DFT results

MgHg₃Se₃Te (#156) / DFT-PBEsol / density 6.928 g/cc / mean nearest-neighbour (NN) spacing 2.652 Å / a-axis length 4.389 Å / c 14.23 Å / mean distance d_avg of the 4 nearest atoms from the Hg site 2.708 Å